DFT results

HSE06 predicts that C on O's site next to Sn on Hf's site in monoclinic HfO2 in P21/c (in its lowest form at each charge) (remark: not checked against measurements) has a formation energy change ΔE_form at the VBM for defect charge +4 and a -1.5% hydrostatic change in cell volume of 229 meV, a formation energy change ΔE_form at the VBM for defect charge +4 and a +1.5% hydrostatic change in cell volume of -300 meV, a ΔE_form (-2% biaxial strain, (001) plane, q = +4, EF at VBM) of -96 meV, a ΔE_form (+2% biaxial strain, (001) plane, q = +4, EF at VBM) of -384 meV, a ΔE^f (q = +4, EF = Ev, σ ∥ [100], ε = -1%) of -87 meV and a ΔE^f (q = +4, EF = Ev, σ ∥ [100], ε = +1%) of 66 meV.